Computed values

Ni6GeSi in P4/mmm / r2SCAN / ρ × λ (worst axis) 24.8 ×10⁻¹⁶ Ω m²
Mg3InSn2 in Cmmm / r2SCAN / C_abs/V of a small sphere in water (400–700 nm) 8.2 μm²/μm³ / C_abs/V of a small sphere in water (700–1350 nm) 3.8 μm²/μm³
La3Rh4Ge4 in I-43m / r2SCAN / density of states at the Fermi level 0.77 per eV per atom
Tl5Te2Br in I4/mcm / r²SCAN+rVV10 / average Bader charge of Tl 0.43 e / average Bader charge of Te -0.74 e / average Bader charge of Br -0.68 e